DFT results

## the gas-phase dissociative ionization e⁻ + Hf(OMe)4(NMe3) → Hf(OMe)4⁺ + NMe3 + 2 e⁻
PBE0-D3(BJ)//ωB97X-D3(BJ) results
remark: not checked against measurements
thermochemical threshold energy at 0 K: 9.64 eV

## monoclinic HfO2 in P21/c, Sn on Hf's site next to W on Hf's site, charge -2, spin 1, about C1 symmetry, nucleus: O with 3 Hf at 2.15 to 2.21 Å and 1 W at 2.16 Å, 2.16 Å from the atom with the most spin
DFT-HSE06 results
isotropic ¹⁷O hyperfine coupling a: -0.89 MHz
axial ¹⁷O hyperfine coupling b (A∥ = a + 2b): -2.00 MHz
quadrupole coupling eQVzz/h of ¹⁷O: -1.60 MHz
field-gradient asymmetry η: 0.23
net spin on the atom (in its Voronoi cell): 0.061 electrons
net p spin on the atom (in its PAW sphere): 0.015 electrons

## initially bare tetragonal SrTiO3(001), TiO2-ended, after replacing 14.9 O per nm² by S, reaction O(surface) + H2S(g) → S(surface) + H2O(g), surface unit cell of 1.21 nm²
r2SCAN+rVV10 results
remark: not checked against measurements; a rebuilt layer, which a real surface needn't reach
mean reaction energy (from zero up to this coverage): 0.25 eV
mean reaction energy (from 9.9 per nm² up to this coverage): 0.44 eV

## amorphous 2:1:3 indium-gallium-zinc oxide, O atom (bonded to 4 Zn; 2.91 Å from the defect) at an O vacancy (charge 0; the missing O was bonded to 1 In, 1 Ga and 2 Zn; nearest metals Zn at 1.6 Å, Zn at 1.6 Å, In at 2.0 Å, Ga at 2.3 Å and Zn at 3.3 Å)
DFT-r2SCAN results
remark: such values missed their lab check; a learned potential made the glass
quadrupole coupling C_Q of ¹⁷O: -2.20 MHz
field-gradient asymmetry η: 0.78

## fluorinated (111)-oriented slab of bixbyite In2O3 with 3.4 × 10¹⁴ fluorine atoms per cm², ligand transfer F* + Zn(CH3)2 → CH3* + ZnF(CH3), which hands CH3 to a top In atom (originally bonded to 3 O and 3 F), surface unit cell of 1.78 nm²
r2SCAN+rVV10 results
remark: this method missed its lab check on barriers; a higher saddle may lie on the way; the barrier may be largely the molecule's release from another site; the reagent may bind far more strongly at the surface's O
activation barrier (from the adsorbed state): 1.13 eV
overall barrier (largest rise from any state to a later one, desorption included): 1.86 eV

## Y_Ta substitutional defect in amorphous Ru37Ta37N26, site-averaged
DFT-r2SCAN results
remark: not checked against measurements; a learned potential made the glass; only 2 sites gave a value; sites were chosen for an easy hop of the host's atom
barrier to hop into a neighbouring Ta vacancy: 0.43 eV

## pre-reaction complex of the gas-phase abstraction Al(N(CH3)2)3 + NH2 → Al(CH3NCH2)(N(CH3)2)2 + NH3, doublet spin state
ωB97X-D3(BJ) results
C-H distance (bond that the reaction breaks): 1.10 Å
C-H Mayer bond order (bond that the reaction breaks): 0.94
N-H distance (bond that the reaction forms): 2.81 Å
N-H Mayer bond order (bond that the reaction forms): 0.00

## 5-atom Co cluster on β-Si3N4(10-10) with 4.5 NH2 and 4.5 NH per nm², most stable structure located, not reacted with the substrate
DFT-PBEsol results
remark: the same calculation in r2SCAN+rVV10 missed its lab check; may include a change of the surface itself; an atom lies within the surface; rests on an intact structure that is metastable against reacting with the surface
energy to detach one atom as an isolated adatom: 3.16 eV

## B at the coincidence boundary between Ir (111) and hexagonal wurtzite AlN (000-1) terminated by N, solute at its lowest-energy site, one per 0.77 nm², with AlN strained 1% and 1% to fit a 4:3 surface-cell match at 30° rotation
DFT-r2SCAN results
remark: an idealized interface, with no sites tried inside the AlN
shortest B-Ir distance from the solute: 2.04 Å
Bader charge of the B solute: 0.56 e
Voronoi volume of the B solute: 12.3 Å³

## reaction Ni(CH2CHCH2)(Cp)* → Ni(Cp)* + CH2CHCH2* on Ni/Si-terminated NiSi(111) precovered with 5.2 Cl per nm², 1.16 nm² surface supercell
harmonic transition-state theory on optB88-vdW//rev-vdW-DF2 results
remark: the same calculation in rev-vdW-DF2 missed its lab check on clean surfaces' barriers; the layer rearranges into a higher form than its reference, and a lower one may exist; the search may have missed a lower arrangement of the layer; may be too fast, as any rise to the separated fragments isn't counted
log10 of the forward rate constant in s⁻¹ (200 °C): 2.2
log10 of the forward rate constant in s⁻¹ (300 °C): 3.9
log10 of the forward rate constant in s⁻¹ (400 °C): 5.0
log10 of the reaction probability per collision from the gas (300 °C, if the layer doesn't block it): -6.0

## amorphous In-Zn oxide (In:Zn = 1:3), O atom (bonded to 3 Zn; to 4 Zn without the defect; 2.17 Å from the defect) at an O vacancy (charge +2; the missing O was bonded to 4 Zn; nearest metals Zn at 1.9 Å, Zn at 2.1 Å, Zn at 2.4 Å, Zn at 2.9 Å and Zn at 2.9 Å)
HSE06 on r2SCAN geometries results
remark: such values missed their lab check; a learned potential made the glass
quadrupole coupling C_Q of ¹⁷O: 3.73 MHz

## baddeleyite (zirconium oxide), zirconium-site niobium complexed with fluorine in an interstitial position, charge -2, spin 1, about C1 symmetry, nucleus: Zr with 7 O at 2.08 to 2.25 Å, 3.51 Å from the atom with the most spin
DD-PBE0 on HSE06 geometries results
net spin on the atom (in its Voronoi cell): 0.007 electrons

## anatase titania, titanium-site zinc, net charge 0 e
DFT-r2SCAN results
remark: such values missed their lab check; metastable, as the same atoms form a lower defect
initial-state O 1s binding-energy shift from the perfect crystal (one atom 1.9 Å from the defect's centre): -0.25 eV
initial-state O 1s binding-energy shift from the perfect crystal (mean over 2 atoms 2.0 Å from the defect's centre): -0.17 eV
initial-state O 1s binding-energy shift from the perfect crystal (one atom 2.1 Å from the defect's centre): -0.07 eV
initial-state O 1s binding-energy shift from the perfect crystal (one atom 2.2 Å from the defect's centre): -0.38 eV
initial-state O 1s binding-energy shift from the perfect crystal (one atom 2.6 Å from the defect's centre): 2.20 eV
initial-state O 1s binding-energy shift from the perfect crystal (mean over 2 atoms 3.8 Å from the defect's centre): -0.01 eV

## HCHO(ads) → CH2(ads) + O(ads) on Ru(0001) at a CO precoverage of 9.8 nm⁻², 1.02 nm² surface supercell
rev-vdW-DF2 results
remark: this method missed its lab check on clean surfaces' barriers
activation barrier from the adsorbed reactant: 1.03 eV
reverse activation barrier from the separately adsorbed products: 1.81 eV
energy of the transition state less that on the clean surface, both relative to the gas: 0.46 eV

## Σ5 (310)[001] symmetric tilt coincidence-site-lattice boundary in CsCl-type RhAl with Nb occupying the Rh site, A = 0.84 nm² per solute
DFT-PBEsol results
remark: not checked against measurements
Rice-Wang change in the work of separation per solute atom (negative if embrittling) (solute left where the cleavage finds it): 0.93 eV

## zirconium mononitride in Fm-3m, random substitution of nitrogen by fluorine, c = 2.9/100 per lattice site, or 6% relative to N sites only
DFT-PBEsol results
shortest distance from F to the nearest F: 2.84 Å
shortest distance from F to the nearest N: 3.06 Å
shortest distance from F to the nearest Zr: 2.30 Å
shortest distance from N to the nearest N: 3.13 Å
shortest distance from N to the nearest Zr: 2.11 Å
shortest distance from Zr to the nearest Zr: 2.98 Å